[DFT (r2SCAN)] reduced-density amorphous InGaZnO4 (ρ = 5.24 g cm⁻³), O atom (bonded to 2 In and 2 Zn; 3.39 Å from the defect) at an O vacancy holding one H (charge -1; as H on metal; the missing O was bonded to 1 In, 2 Ga and 1 Zn; nearest metals Zn at 1.6 Å, In at 2.0 Å, Ga at 2.3 Å, In at 3.2 Å and Ga at 3.4 Å) (remark: not checked against measurements; a learned potential made the glass; it may ionize in a larger cell; metals trap two of the electrons, and in HSE06 such forms are almost never as stable as charge +1; without the cell's charged background, about 0.2 eV higher per unit of positive charge; with the core hole its sign may differ): initial-state O 1s binding-energy shift (relative to its element's mean in the defect-free film) = -0.39 eV, initial-state O 1s binding-energy shift (relative to the same atom without the defect) = -0.09 eV
[ωB97M-V//ωB97X-D3(BJ)] dissociative electron attachment to gas-phase SnH2(PH3) producing SnH2⁻ and PH3 (remark: not checked against measurements): thermochemical threshold energy at 0 K = -0.58 eV
[r2SCAN+rVV10] wurtzite Al0.75Sc0.25N with In on 4.17% of the cation sites, stress-free, one quasi-random Al34Sc12In2N48 cell: static permittivity perpendicular to c (at fixed strain) = 9.20, static permittivity along c (at fixed strain) = 11.98
[DFT (r2SCAN)] lanthanum-doped tetragonal Hf0.5Zr0.5O2 (space group P42/nmc) with La on 12.5% of its cation sites and compensating vacancies on 3.12% of its O sites, clamped to the polar phase's (111) plane at -2% biaxial strain, in its own lowest orientation, one quasi-random Hf14Zr14La4O62 cell (remark: not checked against measurements; the tetragonal cell is distorted, and is tetragonal only on average): mean optical permittivity = 4.81
[r2SCAN+rVV10] clean (110) surface of tungsten, reaction [C2H6N]* + HfCl4 → Cl* + [C2H6N]HfCl3 at a full inhibitor layer of bis(dimethylamino)dimethylsilane (bound by SiMe2(NMe2)2 → SiC4H12N* + C2H6N*; 1.3 per nm²), 1.48 nm² cell: Bader charge of the reacting W atom at the transition state = 0.02 e, Bader charge of the reacting N atom at the transition state = -1.25 e, Bader charge of the reacting Hf atom at the transition state = 2.39 e, Bader charge of the reacting Cl atom at the transition state = -0.69 e
[DFT (LDA)] layered hexagonal Al0.75Sc0.25N, held flat, with Zr substituted on 6.25% of cation sites and 2.08% of cation sites left vacant for charge compensation, stress-free, one quasi-random Al32Sc12Zr3N48 cell (remark: not checked against measurements): lattice constant a = 3.407 Å, lattice constant c = 4.251 Å
[LAK on r2SCAN geometries] amorphous In-Ga-Zn-O (In:Ga:Zn = 1:3:2), O atom (bonded to 3 Ga at 1.84 to 1.91 Å), defect-free, quenched sample 2 (remark: such values missed their lab check; a learned potential made the glass): quadrupole coupling C_Q of ¹⁷O = 4.81 MHz
[hybrid DFT (HSE06)] film of Hf0.5Zr0.5O2 on SiO2-covered Si(001), O atom (bonded to 3 Hf at 2.04 to 2.15 Å; 1.3 Å into the amorphous Hf0.5Zr0.5O2 from the SiO2/Hf0.5Zr0.5O2 interface nearest the channel's lower face) in a stack (remark: one small model of the interface): intrinsic-atomic-orbital (IAO) charge of O (ground state) = -0.80 e
[r2SCAN+rVV10] methyl-functionalized amorphous SiO2 (model of SiOCH) with 2.8 Si-CH3/nm² and 1.4 OH/nm², reaction O-H* + Ru(acac)3 → O-Ru(acac)2* + Hacac (Ru(acac)3 = tris(acetylacetonato)ruthenium) at a full inhibitor layer of acetic acid (bound by AcOH + OH* → C2H3O2* + H2O; 0.7 per nm²), 1.45 nm² cell (remark: one patch of a glass that a learned potential made; the slab may have a lower form): Bader charge of the reacting H atom at the transition state = 0.67 e, Bader charge of the reacting Ru atom at the transition state = 1.70 e
[LC-ωPBE-D3(BJ)/SMD//B3LYP-D4] oxidation by aqueous H2O2 of the Si-Si bond at a (100)-like SiH2-Si edge site of the H-terminated Si10 cage model of silicon, 3 further explicit waters, etchant at 1 mol/L, multistep oxidation (remark: this method missed its lab check): Gibbs energy of the reactant complex relative to the separated reactants (25 °C) = 27.4 kJ/mol, Gibbs energy of the intermediate relative to the separated reactants (with the bond whole, 25 °C) = 113.7 kJ/mol, Gibbs energy of the second transition state relative to the separated reactants (Si-O forms, Si-Si breaks and O-O breaks, 25 °C) = 149.6 kJ/mol, Gibbs energy of the product complex relative to the separated reactants (25 °C) = -428.0 kJ/mol
[RPBE//rev-vdW-DF2] splitting of chemisorbed H2O into adsorbed OH and a hydrogen adatom on Si-terminated TaSi2(10-12) (remark: the surface itself rearranges): activation barrier from the adsorbed reactant = 0.66 eV, energy of the transition state relative to the gas-phase reactant = 0.60 eV
[rev-vdW-DF2] Ta in place of one Pt atom 1.0 Å below the Si-terminated PtSi(011) surface, axes b < a < c: height of Ta above the clean surface's top atoms = -0.59 Å, displacement of Ta from the lattice site = 0.39 Å, distance from Ta to the nearest Si = 2.50 Å, distance from Ta to the nearest Pt = 2.84 Å, Bader charge of Ta = 0.96 e, largest displacement of a host atom = 0.19 Å
[DFT (r2SCAN)] Al-site Sn at the symmetric tilt grain boundary with (101) boundary plane and [010] tilt axis in θ-CuAl2, substituting for Al 2.4 Å from the boundary plane, one solute atom per 0.92 nm² (remark: not checked against measurements; a lower structure of the clean boundary exists): segregation energy from a substitutional site in bulk CuAl2 (negative if bound) = -0.01 eV
[hybrid DFT (HSE06)] monoclinic HfO2 (P21/c), substitutional Be impurity at the Hf site, net spin 0 μB at charge 0 and 1 μB at charge -1, in a metastable form at charge -1 (remark: it has rearranged away from the named sites; the same atoms are lower as another defect; one charge is never the lowest (negative U)): transition level above valence band (0/-1) = 1.95 eV, transition level below conduction band (0/-1) = 3.77 eV
[hybrid DFT (HSE06)] BN (F-43m), C–O complex (C_N–O_N), in its lowest form at each charge (remark: not checked against measurements): relaxation volume (charge 0) = 2.2 Å³, slope of the formation energy with tensile biaxial strain in the (001) plane (charge 0, minimum over orientations) = -89 meV/%, slope of the formation energy with tensile biaxial strain in the (001) plane (charge 0, maximum over orientations) = -82 meV/%, slope of the formation energy with tensile strain under uniaxial stress along [110] (charge 0, minimum over orientations) = -51 meV/%, slope of the formation energy with tensile strain under uniaxial stress along [110] (charge 0, maximum over orientations) = -37 meV/%
[B2GP-PLYP-D3(BJ)//ωB97X-D3(BJ)] gas-phase ion-pair dissociation e⁻ + TaClBr3 → TaClBr2⁺ + Br⁻ + e⁻ (remark: not checked against measurements): thermochemical threshold energy at 0 K = 7.91 eV